| Crystal | Case | Method | Remark | Result |
|---|---|---|---|---|
| low-cristobalite SiO2(101) carrying 4.9 single (Q³) SiOH groups per 100 Å² | reaction O-BH2* + H2O → O-BH(OH)* + H2 (co-reactant's ligand exchange; following O-H* + BH3 → O-BH2* + H2; the grafted B is bonded to one O of the surface), 1.63 nm² cell | HSE06-D3(BJ)//r2SCAN+rVV10 | r2SCAN+rVV10 missed its lab check on barriers | ΔE‡ relative to the adsorbed reactants 0.84 eV; barrier height measured from the separated reactants -0.10 eV; reverse activation energy relative to the adsorbed products 1.28 eV |
| β-Si3N4(0001) with 6.0 F and 6.0 NH per nm² | etch step (*N)2(*NH)SiF + HF(g) + H2O(g) → (*N)(*NH)SiF2 + *NH + H2O(g) (HF breaking the Si-N back bond (to *N), with H2O as the proton's relay), 1.50 nm² cell | HSE06-D3(BJ)//r2SCAN+rVV10 | r2SCAN+rVV10 missed its lab check on barriers | reaction barrier measured from the adsorbed initial state 1.38 eV; energy of the transition state with respect to the infinitely separated reactants 0.48 eV; reverse activation energy relative to the adsorbed products 0.70 eV |
| Ge(100) 2×1 with both atoms of every dimer bearing one Br | etch step (*Ge)GeBr3 + F(g) → *Ge• + GeBr3F(g) (F• breaking the last Ge-Ge back bond; once the site has reacted with 2 Br2), 1.28 nm² cell | RPBE//r2SCAN+rVV10 | r2SCAN+rVV10 missed its lab check on barriers; includes the strain of a crowded layer; semilocal DFT tends to lower or remove radicals' barriers | reaction barrier with respect to the adsorbed reactant 0.08 eV; ETS − E_separated reactants -0.86 eV |
| hydroxylated monoclinic HfO2(-111) with 2.3 terminal and 2.3 bridging OH/nm² | reaction O-H* + Mn(iPr-amd)2 → O-Mn(iPr-amd)* + HiPr-amd (first ligand exchange; iPr-amd = N,N'-diisopropylacetamidinato), 1.31 nm² cell | HSE06-D3(BJ)//r2SCAN+rVV10 | r2SCAN+rVV10 missed its lab check on barriers; a barrierless path may exist; crowded by its periodic images | activation energy with respect to the adsorbed reactant 0.40 eV; ETS − E(separated reactants) -1.92 eV; reverse activation energy from the adsorbed products 0.32 eV |
| diamond(111) fully capped with F (one F per top C, 1.0 ML) | etch step (*C)3CF + HF(g) → (*C)2CF2 + *CH (HF breaking the C-C back bond), 0.88 nm² cell | HSE06-D3(BJ)//r2SCAN+rVV10 with a ωB97M-V cluster correction | r2SCAN+rVV10 missed its lab check on barriers | reaction barrier measured from the adsorbed initial state 10.50 eV; energy of the transition state with respect to the infinitely separated reactants 10.43 eV; reverse barrier 2.23 eV; overall activation barrier ΔE‡ (largest uphill difference between any state and a subsequent one) 10.50 eV |
| Si0.5Ge0.5(100)-(2×1), with one H on each dimer atom | etch step (*Si)2(*SiH)GeH → the surface without it + GeH2(g) (GeH2 leaving, with its neighbour's H), at the Ge that starts bonded to H at 1.54, Si at 2.40, Si at 2.41 and Si at 2.44 Å, whose 2.41 Å bond breaks, whose 2.40 Å bond breaks, whose 2.44 Å bond breaks, 1.22 nm² cell | rev-vdW-DF2//r2SCAN+rVV10 | r2SCAN+rVV10 missed its lab check on barriers; for the first to leave a perfect terrace; one random arrangement of the alloy; the products lie above the transition state; the saddle covers only part of the step | activation energy barrier 1.39 eV |
| 2×2 Si(111) (adatoms plus rest atoms), clean | etch step CF4(g) → CF3 (on 1 Si) + F (on 1 Si), with the surface's Si-Si parted (CF4 breaking its C-F bond), 1.54 nm² cell | r2SCAN+rVV10 | not checked against measurements; a spin crossing wasn't calculated | reaction barrier with respect to the adsorbed reactant 1.54 eV; ETS − E_separated reactants 1.32 eV; reverse barrier 3.46 eV; Ea,overall (largest rise from any state to a later one) 1.54 eV |